DFT results

At the rev-vdW-DF2 level, IrOCp adsorbed on Ir(111) shows a net Bader charge on the adsorbate of -0.15 e, a work function change on adsorption (one adsorbate per 1.03 nm²) of -0.62 eV and a highest harmonic wavenumber of the adsorbate of 3085 cm-1.